First-principles data

According to rVV10, triclinic Na$_2$PtI$_4$Br$_2$ in P$\bar{1}$ (remark: doubtful) has a conduction-band effective mass of 1.49 m_e. At the DFT (LDA) level, Ag2Zn2In2Se3S3 in P1 (remark: doubtful: it includes the strain energy of another functional's geometry) shows a formation enthalpy of -0.5 eV atom⁻¹. According to DFT (LDA), SrRu2GeAs in I4mm (+3% biaxial strain in the (001) plane) has a volume of 19 Å3/atom. At the r2SCAN+SOC level, trigonal Sc$_3$YAl$_8$ in P3m1 shows a formation enthalpy of -0.5 eV atom⁻¹.